{"compound": "CH3CH(CH3)O ligand loss from Al(CH3CH(CH3)O)I* to give AlI* and CH3CH(CH3)O* on the Al-terminated γ-TiAl(110) surface", "method": "rev-vdW-DF2", "transition-state Al–O bond length for the bond being broken [angstrom]": 2.94, "abs(ν_imag) at the TS, rigid slab [cm^-1]": 62, "q_ads(TS), net Bader charge [e]": -1.65, "ΔE_ZPE‡ for the forward reaction [eV]": -0.02}
{"compound": "reaction Al(C2H5)2(acac)* → Al(C2H5)2* + acac* on Al-terminated θ-CuAl2(001)", "system": "acac: acetylacetonate", "method": "rev-vdW-DF2", "remark": "the surface itself rearranges; DFT didn't follow the whole path", "transition-state Al–O bond length for the bond being broken [angstrom]": 2.42, "abs(ν_imag) at the TS, rigid slab [cm^-1]": 38, "q_ads(TS), net Bader charge [e]": -2.23, "ΔE_ZPE‡ for the forward reaction [eV]": -0.05}